Simulation summary

Measurements on MnAs (NiAs type, P63/mmc) find a saturation moment per atom of 1.7 μB.
Task: estimate the DFT-PBEsol result for MnP-type MnAs (Pnma) (remark: not the ground state).
Answer: magnetization M 0.00 μB per atom

Q: What does DFT-PBEsol give for CaCdCoAs2 (I-4m2)?
A: The near-Fermi-level density of states (DOS, window half-width ≈ 0.4 eV) is 0.831 states/eV per atom and the max. atomic spin moment ms is 1.338 μ_B.

Task: estimate the DFT (LDA) result for VMo2N3 (#187) (+0.8% (11-20) biaxial strain).
Answer: near-Fermi-level density of states (DOS, window half-width ≈ 0.4 eV) 0.494 states/eV per atom

Q: What does PBE+U give for SrMnB3O7 (#67)?
A: The a-axis length is 8.203 Å, the lattice constant b is 11.95 Å and the cell length c is 4.656 Å.

Task: estimate the DFT-PBEsol result for ordered FeSe0.5Te0.5 (#187) (remark: doubtful).
Answer: spin polarisation of the electronic states near the Fermi level -23.36 %

Experiment gives InP (F-43m) a band gap of 1.3 eV (300 K).
Task: estimate the DFT-r2SCAN result for zinc-blende InP (F-43m).
Answer: calculated smallest direct gap 1.028 eV

Q: What does DFT-PBE give for HfSnO4 (Cmmm)?
A: The minimum optical phonon frequency ω_min at the Γ point (imaginary modes negative) is 117.2 cm-1.

Q: What does GW (G0W0 from LDA) give for MoSTe (P-3m1)?
A: The calculated smallest direct gap is 1.679 eV.